DFT results

Ti3Sn (Pm-3m, No. 221) by WC => density of states within about 0.4 eV of the Fermi level 1.518 states/eV per atom
RuPt (R-3m) by DFT-r2SCAN => density of states within about 0.4 eV of the Fermi level 1.276 states/eV per atom